Simulation summary

Q: What does optB88-vdW give for BiInTa2Se8 (P2) (remark: doubtful: the gap is so narrow that the bands may be crossed or inverted)?
A: The calculated smallest direct gap is 0.111 eV.

Q: What does PBEsol give for BaSrTi2O6 (Pm) (-1.6% biaxial strain in the (100) plane)?
A: The average volume per atom is 12.2 Å³/atom.

Q: What does PBEsol give for In2GaAlAs4 (Pmm2)?
A: The average volume per atom is 25.4 Å³/atom.

Q: What does PBE give for Cd3MnAs2I2 (P3m1)?
A: The maximum spin magnetic moment on a single atom is 4.113 μ_B.

Q: What does vdW-DF-cx give for Ga3P2N (Cmc2_1) (+2.4% strain applied along the [001] axis)?
A: The conduction-band effective mass is 0.11 mₑ.

Task: estimate the PBE result for CuP2 (P2_1/c) (strained +0.75% in shear between [010] and [001]) (remark: doubtful).
Answer: hole conductivity effective mass (directional harmonic mean) 0.412 mₑ

Task: estimate the PBE result for Zn4S2SeTe (P3m1).
Answer: average volume per atom 23.3 Å³/atom

Q: What does PBE0@PBE give for zinc-blende AlP?
A: The calculated bandgap is 2.94 eV.
As measured, it has a band gap of 2.42 eV (cubic).